First-principles data

At the r²SCAN+rVV10//rev-vdW-DF2 level, HfZn22 (Fd-3m) (remark: not checked against measurements) shows a heat of formation at 298 K from harmonic phonons of -0.059 eV atom⁻¹. At the r²SCAN+rVV10//rev-vdW-DF2 level, PtI4 (Pbca) (remark: not checked against measurements) shows a ΔfH at T = 298 K, harmonic, referenced to Pt(s) + I2(g) at p(I2) = 1 bar of -0.474 eV atom⁻¹. At the optB88-vdW//rev-vdW-DF2 level, beta-Ta2H (remark: not checked against measurements) shows a ΔfH at T = 298 K, harmonic, referenced to Ta(s) + H2(g) at p(H2) = 1 bar of -0.123 eV atom⁻¹. According to r²SCAN+rVV10//rev-vdW-DF2, orthorhombic Ta3I7 (Cmce) (remark: not checked against measurements) has a ΔfH at T = 298 K, harmonic, referenced to Ta(s) + I2(g) at p(I2) = 1 bar of -0.816 eV atom⁻¹. At the RPBE//rev-vdW-DF2 level, monoclinic RhI3 (C2/m) (remark: not checked against measurements) shows a ΔfH at T = 298 K, harmonic, referenced to Rh(s) + I2(g) at p(I2) = 1 bar of -0.235 eV atom⁻¹. At the rev-vdW-DF2 level, tetragonal Mo2N (I41/amd) (remark: not checked against measurements; has imaginary modes) shows a ΔfH at T = 298 K, harmonic, referenced to Mo(s) + N2(g) at p(N2) = 1 bar of -0.381 eV atom⁻¹. At the optB88-vdW//rev-vdW-DF2 level, Pd9Si2 (Pnma) (remark: counts from a falsely ferromagnetic state of an element) shows a heat of formation at 298 K from harmonic phonons of -0.404 eV atom⁻¹. According to r²SCAN+rVV10//rev-vdW-DF2, marcasite-type RuP2 (Pnnm) (remark: not checked against measurements) has a ΔHf(298 K) from Ru(s) and P(s, black), harmonic approximation of -0.699 eV atom⁻¹.